Simulation summary

## calcite CaCO3 (R-3c), point defect B_{C}, 1 in 8
optB88-vdW results
net spin moment of the cell: 0.994 μB
largest spin moment on one atom: 0.247 μB